Simulation summary

Crystal; Space group; Theory; Result
C10H12CdN10O12; P-1, no. 2; r2SCAN+rVV10; electron effective mass m* 11.00 m_e
La6GaSn2; P-62m, no. 189; r²SCAN; "G-modulus 19.6 GPa; Young's modulus E 51.3 GPa; Poisson's ratio (μ) 0.31; ρ 6.27 g/cm^3; bulk modulus B 45.0 GPa; A^U 0.11"
La4BiSbTe2; P2/m, no. 10; r2SCAN+rVV10; "stiffness coefficient c44 50.1 GPa; stiffness coefficient c55 49.3 GPa; stiffness coefficient c66 33.4 GPa; stiffness coefficient c15 -23.2 GPa; stiffness coefficient c25 22.5 GPa; stiffness coefficient c35 -0.3 GPa"
ScCrMnC2; C2/m, no. 12; r²SCAN; magnetic moment 0.00 μB/atom
Na2UZr2Se6; C2/m, no. 12; r2SCAN+rVV10; "Zr NQCC (absolute value) 7.75 MHz; highest nuclear quadrupole resonance frequency of zirconium 2.32 MHz"
Sr3Pr2UP6; C2/m, no. 12; r2SCAN+rVV10; electron effective mass m* 7.40 m_e
Hf3Zr; Imm2; r²SCAN; "intraband plasma frequency 4.07 eV; root-mean-square Fermi velocity 4.76 ×10⁵ m/s; product of resistivity and mean free path 14.7 ×10⁻¹⁶ Ω m²; ħω_p,min 4.06 eV; Drude plasma energy (maximum over directions) 4.08 eV; resistivity–mean free path product along the best axis 13.5 ×10⁻¹⁶ Ω m²"
Ti4WIr3; P4/mmm; r²SCAN; calculated E_gap with SO coupling 0.00 eV
PuOs2Si2; I4/mmm, no. 139; r²SCAN; "maximum ρλ over the transport axes 15.6 ×10⁻¹⁶ Ω m²; current spin polarization -48 %"
MoCl4; P-31m; r2SCAN+U+rVV10; "electric field gradient V_zz at Mo -8.75 ×10²¹ V/m²; EFG asymmetry parameter η at the Mo site 0.41; Mo NQCC (absolute value) 4.66 MHz; highest nuclear quadrupole resonance frequency of molybdenum 1.35 MHz"
C5H4O3; P212121; r2SCAN+rVV10; "2p orbital population per C atom (occupied states) 2.5; VBM-referenced center of mass of the occupied C 2p partial DOS -4.45 eV; 1s orbital population per H atom (occupied states) 0.7; VBM-referenced center of mass of the occupied H 1s partial DOS -4.83 eV; 2p orbital population per O atom (occupied states) 4.5; VBM-referenced center of mass of the occupied O 2p partial DOS -3.41 eV"
La4RhAg; C2/c, no. 15; r²SCAN; "maximum ρλ over the transport axes 29.9 ×10⁻¹⁶ Ω m²; current spin polarization -6 %"